Simulation summary

[RPA@r2SCAN] YTiB4 (Pmmm): mixing enthalpy with respect to P6/mmm YB2 and P6/mmm TiB2 = 83.46 meV per atom